Crystal	System	Functional	Shortest S-Sc distance [Å]	Shortest S-Al distance [Å]	Bader charge of the S solute [e]	Expansion normal to the boundary, relative to the clean one [Å]
S substituting for Al at the Σ11 (113)[1-10] symmetric tilt grain boundary in L12 Al3Sc	0.9 solute atoms per nm²	r²SCAN	2.47	2.64	-1.53	0.02